Calculated properties

## amorphous In-Zn-O with In:Zn = 2:1, O atom (bonded to 2 In and 1 Zn; 3.34 Å from the defect) at an O vacancy holding one H (charge +1; as H on metal; the missing O was bonded to 3 In and 1 Zn; nearest metals In at 2.1 Å, In at 2.2 Å, In at 2.5 Å, Zn at 2.7 Å and In at 3.6 Å)
r²SCAN results
remark: such values missed their lab check; a learned potential made the glass; includes a lasting rearrangement of the glass
electric quadrupole coupling constant C_Q of the O-17 nucleus: 4.87 MHz
EFG tensor asymmetry: 0.23

## amorphous Ga-Zn oxide (Ga:Zn = 1:1), O atom (neighbours Ga at 1.80 Å (which has 4 O), Zn at 1.95 Å (4 O), Zn at 1.98 Å (4 O); 3.4 Å from the defect) at an O vacancy (charge 0; the missing O was bonded to 2 Ga and 1 Zn; nearest metals Ga at 1.5 Å, Ga at 1.7 Å, Zn at 2.5 Å, Ga at 3.5 Å and Ga at 3.8 Å)
HSE06 on r2SCAN geometries results
remark: such values missed their lab check; a learned potential made the glass
electric quadrupole coupling constant C_Q of the O-17 nucleus: -5.52 MHz
EFG tensor asymmetry: 0.58

## amorphous phase of In-Ga-Zn-O with 1:4:1 cation stoichiometry, O atom (bonded to 2 Ga and 2 Zn at 1.87 to 2.50 Å), non-defective cell, melt-quench realization 7
HSE06 on r2SCAN geometries results
remark: such values missed their lab check; a learned potential made the glass
electric quadrupole coupling constant C_Q of the O-17 nucleus: 4.62 MHz

## amorphous In-Zn-O with In:Zn = 1:3, O atom (bonded to 1 In and 2 Zn; to 2 In and 2 Zn without the defect; 1.84 Å from the defect) at interstitial H (charge +1; as a hydroxyl; nearest metals Zn at 2.4 Å, Zn at 2.4 Å, Zn at 2.6 Å, Zn at 2.6 Å and In at 2.6 Å)
HSE06 on r2SCAN geometries results
remark: such values missed their lab check; a learned potential made the glass
electric quadrupole coupling constant C_Q of the O-17 nucleus: 3.32 MHz

## amorphous Ga-Zn-O with Ga:Zn = 1:2, O atom (bonded to 1 Ga and 3 Zn; 3.04 Å from the defect) at an O vacancy holding one H (charge -1; as H on metal; the missing O was bonded to 1 Ga and 3 Zn; nearest metals Ga at 1.8 Å, Zn at 2.1 Å, Zn at 2.2 Å, Zn at 2.8 Å and Zn at 3.2 Å)
LAK on r2SCAN geometries results
remark: such values missed their lab check; a learned potential made the glass; metals trap two of the electrons, and in HSE06 such forms are almost never as stable as charge +1
electric quadrupole coupling constant C_Q of the O-17 nucleus: -1.89 MHz

## amorphous Ga-Zn-O with Ga:Zn = 2:1, O atom (bonded to 2 Ga and 1 Zn; 2.94 Å from the defect) at interstitial H (charge -1; as H on metal; nearest metals Ga at 1.5 Å, Ga at 3.3 Å, Zn at 3.3 Å, Ga at 3.3 Å and Ga at 3.4 Å)
HSE06 on r2SCAN geometries results
remark: such values missed their lab check; a learned potential made the glass; usually not the lowest form at this charge; includes a lasting rearrangement of the glass
electric quadrupole coupling constant C_Q of the O-17 nucleus: 5.85 MHz

## amorphous phase of In-Ga-Zn-O with 2:1:3 cation stoichiometry, O atom (bonded to 2 In and 1 Zn at 1.97 to 2.15 Å), non-defective cell, melt-quench realization 4
r²SCAN results
remark: such values missed their lab check; a learned potential made the glass
electric quadrupole coupling constant C_Q of the O-17 nucleus: 3.03 MHz
EFG tensor asymmetry: 0.71

## amorphous In-Ga-Zn oxide (In:Ga:Zn = 1:1:4), O atom (bonded to 1 In, 2 Ga and 1 Zn; 3.87 Å from the defect) at interstitial H (charge -1; as a hydroxyl; nearest metals Zn at 2.4 Å, Ga at 2.6 Å, Zn at 2.6 Å, Ga at 2.7 Å and Zn at 2.8 Å)
r²SCAN results
remark: such values missed their lab check; a learned potential made the glass; the structure isn't a minimum in HSE06; it may ionize in a larger cell; metals trap two of the electrons, and in HSE06 such forms are almost never as stable as charge +1; includes a lasting rearrangement of the glass
electric quadrupole coupling constant C_Q of the O-17 nucleus: -0.96 MHz
EFG tensor asymmetry: 0.56

## a-In₂O₃, O atom (bonded to 3 In; to 4 In without the defect; 1.86 Å from the defect) at interstitial H (charge +1; as a hydroxyl; nearest metals In at 2.4 Å, In at 2.6 Å, In at 2.7 Å, In at 2.9 Å and In at 3.0 Å)
r²SCAN results
remark: such values missed their lab check; a learned potential made the glass; the sign means little, as η is near 1
electric quadrupole coupling constant C_Q of the O-17 nucleus: 4.40 MHz
EFG tensor asymmetry: 0.92

## amorphous In-Ga-O with In:Ga = 1:5, O atom (bonded to 1 In and 2 Ga; 3.31 Å from the defect) at interstitial H (charge +1; as a hydroxyl; nearest metals Ga at 2.5 Å, Ga at 2.6 Å, In at 2.8 Å, Ga at 2.8 Å and Ga at 2.8 Å)
LAK on r2SCAN geometries results
remark: such values missed their lab check; a learned potential made the glass; includes a lasting rearrangement of the glass
electric quadrupole coupling constant C_Q of the O-17 nucleus: 5.34 MHz

## amorphous In-Ga-Zn oxide (In:Ga:Zn = 3:1:2), O atom (bonded to 1 In, 1 Ga and 1 Zn; 2.72 Å from the defect) at an O vacancy with one H 2.1 Å away (charge -1; as H on metal; the missing O was bonded to 3 In; the metals nearest to the vacant site are In at 1.8 Å, In at 2.1 Å, In at 2.5 Å, In at 3.7 Å and In at 3.7 Å)
LAK on r2SCAN geometries results
remark: such values missed their lab check; a learned potential made the glass; the structure isn't a minimum in HSE06; it may ionize in a larger cell; metals trap two of the electrons, and in HSE06 such forms are almost never as stable as charge +1
electric quadrupole coupling constant C_Q of the O-17 nucleus: -4.75 MHz

## amorphous phase of In-Ga-Zn-O with 2:1:1 cation stoichiometry, O atom (neighbours Zn at 1.87 Å (which has 4 O), Ga at 1.93 Å (5 O), In at 2.11 Å (5 O); 2.56 Å from the defect) at interstitial H (charge -1; as H on metal; nearest metals In at 1.8 Å, In at 2.1 Å, In at 2.8 Å, Ga at 3.1 Å and In at 3.2 Å)
r²SCAN results
remark: such values missed their lab check; a learned potential made the glass; usually not the lowest form at this charge
electric quadrupole coupling constant C_Q of the O-17 nucleus: 5.07 MHz
EFG tensor asymmetry: 0.52

## amorphous In-Zn-O with In:Zn = 1:2, O atom (bonded to 2 In and 2 Zn; 3.09 Å from the defect) at an O vacancy (charge +2; the missing O was bonded to 4 Zn; nearest metals Zn at 2.0 Å, Zn at 2.1 Å, Zn at 2.3 Å, Zn at 2.5 Å and Zn at 3.5 Å)
LAK on r2SCAN geometries results
remark: such values missed their lab check; a learned potential made the glass; includes a lasting rearrangement of the glass
electric quadrupole coupling constant C_Q of the O-17 nucleus: -2.35 MHz

## amorphous In-Ga-Zn oxide (In:Ga:Zn = 1:3:2), O atom (bonded to 2 Ga and 1 Zn; 3.93 Å from the defect) at an O vacancy holding one H (charge -1; as H on metal; the missing O was bonded to 2 Ga and 1 Zn; nearest metals Ga at 1.6 Å, Zn at 1.7 Å, Ga at 1.9 Å, Ga at 2.9 Å and Zn at 3.4 Å)
r²SCAN results
remark: such values missed their lab check; a learned potential made the glass; it may ionize in a larger cell; metals trap two of the electrons, and in HSE06 such forms are almost never as stable as charge +1; the sign means little, as η is near 1
electric quadrupole coupling constant C_Q of the O-17 nucleus: -4.55 MHz
EFG tensor asymmetry: 0.96

## amorphous In-Ga-O with In:Ga = 3:1, O atom (bonded to 2 In and 1 Ga; 3.29 Å from the defect) at an O vacancy (charge 0; the missing O was bonded to 2 In and 1 Ga; nearest metals In at 1.9 Å, In at 2.1 Å, Ga at 2.1 Å, In at 3.4 Å and In at 3.5 Å)
HSE06 on r2SCAN geometries results
remark: such values missed their lab check; a learned potential made the glass; it may ionize in a larger cell
electric quadrupole coupling constant C_Q of the O-17 nucleus: 4.18 MHz

## amorphous In-Zn-O with In:Zn = 5:1, O atom (bonded to 3 In at 2.05 to 2.09 Å), non-defective cell, melt-quench realization 4
HSE06 on r2SCAN geometries results
remark: such values missed their lab check; a learned potential made the glass
electric quadrupole coupling constant C_Q of the O-17 nucleus: 5.31 MHz

## amorphous In-Ga-O with In:Ga = 2:1, O atom (bonded to 3 In and 1 Ga; 3.58 Å from the defect) at interstitial H (charge -1; as a hydroxyl; nearest metals Ga at 2.3 Å, In at 2.4 Å, In at 2.5 Å, In at 2.7 Å and In at 2.8 Å)
r²SCAN results
remark: such values missed their lab check; a learned potential made the glass; it may ionize in a larger cell; metals trap two of the electrons, and in HSE06 such forms are almost never as stable as charge +1
electric quadrupole coupling constant C_Q of the O-17 nucleus: 2.96 MHz
EFG tensor asymmetry: 0.55

## amorphous phase of In-Ga-Zn-O with 4:1:1 cation stoichiometry, O atom (bonded to 2 In and 2 Zn; 2.94 Å from the defect) at an O vacancy (charge +2; the missing O was bonded to 3 In and 2 Zn; nearest metals In at 2.3 Å, Zn at 2.5 Å, In at 2.5 Å, Zn at 2.5 Å and In at 2.6 Å)
r²SCAN results
remark: such values missed their lab check; a learned potential made the glass; includes a lasting rearrangement of the glass
electric quadrupole coupling constant C_Q of the O-17 nucleus: -1.63 MHz
EFG tensor asymmetry: 0.66

## amorphous phase of In-Ga-Zn-O with 2:3:1 cation stoichiometry, O atom (bonded to 3 In and 1 Zn at 1.97 to 2.36 Å), non-defective cell, melt-quench realization 6
r²SCAN results
remark: such values missed their lab check; a learned potential made the glass
electric quadrupole coupling constant C_Q of the O-17 nucleus: -1.62 MHz
EFG tensor asymmetry: 0.86

## amorphous phase of In-Ga-Zn-O with 10:1:1 cation stoichiometry, O atom (bonded to 4 In at 2.07 to 2.30 Å), non-defective cell, melt-quench realization 5
r²SCAN results
remark: such values missed their lab check; a learned potential made the glass
electric quadrupole coupling constant C_Q of the O-17 nucleus: -2.66 MHz
EFG tensor asymmetry: 0.78

## amorphous In-Zn-O with In:Zn = 1:5, O atom (bonded to 1 In and 3 Zn; 3.29 Å from the defect) at interstitial H (charge -1; as a hydroxyl; nearest metals Zn at 2.4 Å, Zn at 2.5 Å, Zn at 2.7 Å, Zn at 2.8 Å and Zn at 2.8 Å)
r²SCAN results
remark: such values missed their lab check; a learned potential made the glass; it may ionize in a larger cell; metals trap two of the electrons, and in HSE06 such forms are almost never as stable as charge +1
electric quadrupole coupling constant C_Q of the O-17 nucleus: -1.92 MHz
EFG tensor asymmetry: 0.73

## amorphous In-Ga oxide (In:Ga = 1:1), O atom (bonded to 2 In and 1 Ga; 3.48 Å from the defect) at an O vacancy (charge 0; the missing O was bonded to 1 In and 2 Ga; nearest metals Ga at 1.5 Å, In at 1.6 Å, Ga at 2.6 Å, Ga at 3.3 Å and In at 3.4 Å)
r²SCAN results
remark: such values missed their lab check; a learned potential made the glass
electric quadrupole coupling constant C_Q of the O-17 nucleus: 6.40 MHz
EFG tensor asymmetry: 0.54

## amorphous phase of In-Ga-Zn-O with 3:2:1 cation stoichiometry, O atom (bonded to 2 In and 1 Ga; 2.31 Å from the defect) at interstitial H (charge -1; as a hydroxyl; nearest metals Ga at 2.6 Å, Ga at 2.6 Å, In at 2.6 Å, Ga at 2.6 Å and In at 2.7 Å)
LAK on r2SCAN geometries results
remark: such values missed their lab check; a learned potential made the glass; it may ionize in a larger cell; metals trap two of the electrons, and in HSE06 such forms are almost never as stable as charge +1
electric quadrupole coupling constant C_Q of the O-17 nucleus: 4.61 MHz

## amorphous Ga-Zn oxide (Ga:Zn = 5:1), O atom (bonded to 3 Ga; 2.89 Å from the defect) (the lower in coupling of 2 such) at interstitial H (charge -1; as a hydroxyl; nearest metals Ga at 2.3 Å, Zn at 2.4 Å, Ga at 2.6 Å, Ga at 3.1 Å and Zn at 3.2 Å)
r²SCAN results
remark: such values missed their lab check; a learned potential made the glass; metals trap two of the electrons
electric quadrupole coupling constant C_Q of the O-17 nucleus: 5.45 MHz
EFG tensor asymmetry: 0.51

## a-Ga₂O₃, O atom (bonded to 3 Ga at 1.83 to 1.89 Å), non-defective cell, melt-quench realization 8
HSE06 on r2SCAN geometries results
remark: such values missed their lab check; a learned potential made the glass
electric quadrupole coupling constant C_Q of the O-17 nucleus: 4.79 MHz

## amorphous In-Ga-O with In:Ga = 1:2, O atom (bonded to 1 In and 3 Ga; 2.84 Å from the defect) at an O vacancy holding one H (charge -1; as H on metal; the missing O was bonded to 3 In and 1 Ga; nearest metals Ga at 1.8 Å, In at 2.2 Å, In at 2.4 Å, In at 2.7 Å and Ga at 2.8 Å)
r²SCAN results
remark: such values missed their lab check; a learned potential made the glass; metals trap two of the electrons, and in HSE06 such forms are almost never as stable as charge +1; includes a lasting rearrangement of the glass
electric quadrupole coupling constant C_Q of the O-17 nucleus: 4.51 MHz
EFG tensor asymmetry: 0.86

## amorphous In-Ga-Zn oxide (In:Ga:Zn = 1:1:2), O atom (bonded to 1 In, 1 Ga and 1 Zn; 2.96 Å from the defect) at an O vacancy (charge +2; the missing O was bonded to 1 Ga and 2 Zn; nearest metals Zn at 2.4 Å, Zn at 2.5 Å, Ga at 3.0 Å, Zn at 3.1 Å and Ga at 3.3 Å)
r²SCAN results
remark: such values missed their lab check; a learned potential made the glass
electric quadrupole coupling constant C_Q of the O-17 nucleus: -3.92 MHz
EFG tensor asymmetry: 0.87

## amorphous phase of In-Ga-Zn-O with 3:1:1 cation stoichiometry, O atom (bonded to 3 In and 1 Ga; 2.57 Å from the defect) at interstitial H (charge -1; as H on metal; nearest metals In at 1.8 Å, In at 2.3 Å, In at 2.7 Å, In at 3.0 Å and Ga at 3.2 Å)
HSE06 on r2SCAN geometries results
remark: such values missed their lab check; a learned potential made the glass; usually not the lowest form at this charge
electric quadrupole coupling constant C_Q of the O-17 nucleus: -3.48 MHz

## amorphous phase of In-Ga-Zn-O with 5:1:6 cation stoichiometry, O atom (bonded to 2 In and 2 Zn at 1.93 to 2.27 Å), non-defective cell, melt-quench realization 7
HSE06 on r2SCAN geometries results
remark: such values missed their lab check; a learned potential made the glass
electric quadrupole coupling constant C_Q of the O-17 nucleus: 2.13 MHz

## amorphous phase of In-Ga-Zn-O with 1:3:6 cation stoichiometry, O atom (bonded to 1 In, 1 Ga and 1 Zn; 3.34 Å from the defect) at an O vacancy holding one H (charge -1; as H on metal; the missing O was bonded to 1 Ga and 3 Zn; nearest metals Ga at 1.8 Å, Zn at 2.0 Å, Zn at 2.0 Å, Zn at 2.6 Å and In at 3.3 Å)
LAK on r2SCAN geometries results
remark: such values missed their lab check; a learned potential made the glass; it may ionize in a larger cell; metals trap two of the electrons, and in HSE06 such forms are almost never as stable as charge +1
electric quadrupole coupling constant C_Q of the O-17 nucleus: 3.78 MHz

## amorphous phase of In-Ga-Zn-O with 1:2:1 cation stoichiometry, O atom (bonded to 2 Ga and 1 Zn; 3.11 Å from the defect) at an O vacancy holding one H (charge +1; as H on metal; the missing O was bonded to 1 In and 2 Ga; nearest metals Ga at 1.7 Å, In at 2.7 Å, Ga at 2.9 Å, Ga at 3.0 Å and Zn at 3.1 Å)
HSE06 on r2SCAN geometries results
remark: such values missed their lab check; a learned potential made the glass
electric quadrupole coupling constant C_Q of the O-17 nucleus: -4.99 MHz

## amorphous Ga-Zn-O with Ga:Zn = 1:5, O atom (bonded to 4 Zn; 3.42 Å from the defect) at an O vacancy holding two H (charge 0; as two H on metals; the missing O was bonded to 1 Ga and 3 Zn; nearest metals Ga at 1.8 Å, Zn at 2.0 Å, Zn at 2.7 Å, Zn at 2.8 Å and Zn at 3.1 Å)
LAK on r2SCAN geometries results
remark: such values missed their lab check; a learned potential made the glass
electric quadrupole coupling constant C_Q of the O-17 nucleus: -1.27 MHz